{"formula": "N3Sr2V", "sg": "Cmce", "xc": "r2SCAN shifted to the HSE06 gap", "refractive index at 589 nm (along a)": 2.76, "refractive index at 589 nm (along b)": 2.66, "refractive index at 589 nm (along c)": 2.71}
{"formula": "BiCoO6RuSr", "sg": "Pc", "xc": "r2SCAN+U shifted to the HSE06 gap", "refractive index at 589 nm (along b)": 2.99, "refractive index at 589 nm (at 57° from c)": 3.03, "refractive index at 589 nm (at 21° from a)": 3.17}
{"formula": "Cl8Cu2KV", "sg": "P-1", "xc": "r2SCAN+rVV10 shifted to the HSE06 gap", "refractive index at 589 nm (at 20° from c)": 1.56, "refractive index at 589 nm (at 32° from a)": 1.88, "refractive index at 589 nm (at 37° from b)": 2.10}
{"formula": "ClLiSeSr", "sg": "R-3m", "xc": "r2SCAN+rVV10 shifted to the HSE06 gap", "refractive index at 589 nm (across c)": 2.01, "refractive index at 589 nm (along c)": 1.98}
{"formula": "GaO5SrU", "sg": "C2/c", "xc": "r2SCAN+U shifted to the HSE06 gap", "refractive index at 589 nm (at 29° from a)": 1.90, "refractive index at 589 nm (along b)": 1.92, "refractive index at 589 nm (at 52° from c)": 1.93}
{"formula": "BrK5O6", "sg": "C2/m", "xc": "r2SCAN shifted to the HSE06 gap", "refractive index at 589 nm (at 9° from a)": 1.75, "refractive index at 589 nm (along b)": 1.76, "refractive index at 589 nm (nearly perpendicular to the ab plane)": 1.77}
{"formula": "C14H28MnN6O4S2", "sg": "P-1", "xc": "r2SCAN+rVV10 shifted to the HSE06 gap", "refractive index at 589 nm (at 38° from c)": 1.63, "refractive index at 589 nm (at 27° from b)": 1.64, "refractive index at 589 nm (at 54° from c)": 1.73}
{"formula": "Ba3YRu2O9", "sg": "P63/mmc", "xc": "r2SCAN shifted to the HSE06 gap", "refractive index at 589 nm (across c)": 2.02, "refractive index at 589 nm (along c)": 2.81}
{"formula": "C10H11N3O2S", "sg": "Cc", "xc": "r2SCAN+rVV10 shifted to the HSE06 gap", "refractive index at 589 nm (at 40° from c)": 1.61, "refractive index at 589 nm (along b)": 1.86, "refractive index at 589 nm (at 33° from a)": 1.96}
{"formula": "Ca3S2Se", "sg": "Immm", "xc": "r2SCAN shifted to the HSE06 gap", "refractive index at 589 nm (along a)": 2.26, "refractive index at 589 nm (along b)": 2.25, "refractive index at 589 nm (along c)": 2.26}
{"formula": "LiSbSr", "sg": "Pnma", "xc": "r2SCAN+rVV10 shifted to the HSE06 gap", "refractive index at 589 nm (along a)": 3.61, "refractive index at 589 nm (along b)": 3.65, "refractive index at 589 nm (along c)": 3.60}
{"formula": "Hf2K2S5", "sg": "C2/c", "xc": "r2SCAN+rVV10 shifted to the HSE06 gap", "refractive index at 589 nm (perpendicular to the ab plane)": 2.36, "refractive index at 589 nm (along b)": 2.36, "refractive index at 589 nm (along a)": 2.44}